Computed values

α-cristobalite SiO2(101) with 4.9 single silanols per nm², reaction O-WF5* + H2Se → O-WF4(SeH)* + HF (co-reactant's ligand exchange; following O-H* + WF6 → O-WF5* + HF; the grafted W is bonded to one O of the surface), 1.63 nm² cell | HSE06-D3(BJ)//r2SCAN+rVV10 | lowest unoccupied level of the slab (after the step, with any gaseous product gone, relative to vacuum) -4.90 eV
bare Au(111) substrate, ordered monolayer of the carboxylic acid C11H5F17O2 (R-COOH → RCOO* + ½ H2, R = 1H,1H,2H,2H-perfluorodecyl), 2.75 molecules per nm², 1 per cell | rev-vdW-DF2 (remark: without the herringbone reconstruction) | number of gauche bonds in the tails 0 per cell | mean number of bonds to the surface 2 per molecule | mean bond length from the molecule's O to the surface's Au 2.25 Å
initially bare cubic TaN(100), then modified (added Cl: 1.3 per nm²), recoil ejection of Cl from the surface, kick along the outward normal to the Cl atom, which has 1 Cl-Ta bond to the surface and is outermost, 0.77 nm² cell at 0 K, one trajectory after a recoil of 4.672 eV | r2SCAN molecular dynamics (remark: the fragment may still share charge with the slab where its flight was stopped) | rise of the Cl (at 10.37 fs) 0.51 Å | rise of the Cl (at 22.63 fs) 1.04 Å | rise of the Cl (at 36.84 fs) 1.57 Å | rise of the Cl (at 50.3 fs) 2.02 Å | rise of the Cl (at 67.14 fs) 2.53 Å
bare β-Si3N4(0001), surface Si atom (bonded to 3 N, and to F of the adsorbate; 0.2 Å below the adsorbate-free surface's top heavy atom; Si-N 1.72 to 1.78 Å, Si-adsorbate F 1.56 Å) beside reacted SF6 (split into F2S (on N) and 4 × F (on Si)), coverage 0.67 per nm² | r2SCAN on r2SCAN+rVV10 geometries (remark: the surface is metastable, as it has a lower form; other products may be lower) | Bader charge of Si (ground state) 3.12 e | Bader charge of Si (with the core hole, counting its charge) 3.10 e
Ge dangling bond back-bonded to two Ge and one O near the Al2O3/Ge(001) interface, 0.9 Å into the Ge from interface 1, the upper (001) face of Ge against Al2O3, total charge 0, reaction: Ge• + HF → Ge-F + H | LC-ωPBE + transition-state theory with a kT/h prefactor (remark: one path at one site in one model; the released atom ends up bonded, not free; the products have a lower arrangement; not checked against measurements) | log10 of the zero-point-corrected reverse rate per second (at 125 °C) -1.5 | log10 of the zero-point-corrected reverse rate per second (at 400 °C) 4.6
Mn substituting for Al at the coincidence interface of Al3Sc(111) with N-terminated WC-type TaN(0001), one solute atom per 0.87 nm², matched at 1:4 surface cells, rotated by 0°, TaN strained by -1.6% and -1.6% | RPBE (remark: the same calculation in r2SCAN missed its lab check; an idealized interface, with no sites tried inside the TaN; the conductor would break within itself first; the fracture surfaces are metastable) | Rice-Wang change in the work of separation per solute atom (negative if embrittling) (solute on the TaN fracture surface) -0.31 eV
cubic O3Y2 in Ia-3, (Ge_Y + N_O) complex, charge -1, spin 1/2, on the Y site with 6 O at a mean 2.28 Å, about C1 symmetry, nucleus: O with 1 Ge at 1.95 Å and 3 Y at 2.31 to 2.48 Å, 1.95 Å from the atom with the most spin | HSE06 (remark: this charge is never the stable one) | principal ¹⁷O hyperfine value (smallest in size) -64.1 MHz | principal ¹⁷O hyperfine value (middle in size) -64.1 MHz | principal ¹⁷O hyperfine value (largest in size) -109 MHz | core-polarization part of the isotropic ¹⁷O hyperfine coupling 11.4 MHz
amorphous In-Ga-Zn oxide (In:Ga:Zn = 2:1:2), O atom (bonded to 3 In and 1 Ga at 1.86 to 2.35 Å), defect-free, quenched sample 5 | HSE06 on r2SCAN geometries (remark: such values missed their lab check; a learned potential made the glass; the sign means little, as η is near 1) | quadrupole coupling C_Q of ¹⁷O -2.29 MHz
monoclinic HfO2, (S_O + V_O) complex, on the O site with 3 Hf neighbours at a mean 2.08 Å and the O site with 3 Hf neighbours at a mean 2.08 Å, net spin 1 μB at charge -1 and 0 μB at charge -2 | r2SCAN (remark: it has rearranged away from the named sites; one charge is never the lowest (negative U); such energies were too low in their lab check) | vertical photoionization energy (electron release from charge -2) 0.74 eV
SiH3N(CH3)2* on Co–Si-terminated CoSi(100) with 1.9 preadsorbed Cp groups per nm², 1.56 nm² cell | rev-vdW-DF2 (remark: it may split as it lands) | longest Si-H bond length within the adsorbate 1.81 Å
gaseous SiMe2(NEtMe), name: (ethylmethylamido)dimethylsilicon | binary-encounter-Bethe (BEB) theory on G0W0 levels//ωB97X-D3(BJ) (remark: not checked against measurements) | electron energy at the peak of the ionization cross section 70 eV
the gas-phase oxygen transfer Ir(hfac)(CO) + N2O → IrO(hfac)(CO) + N2, hfac: hexafluoroacetylacetonate | r2SCAN-D4//ωB97X-D3(BJ) (remark: the same calculation in ωB97M-V missed its lab check on transition metals' reaction enthalpies; strong spin-orbit coupling is left out) | reaction enthalpy at 298 K -212.8 kJ/mol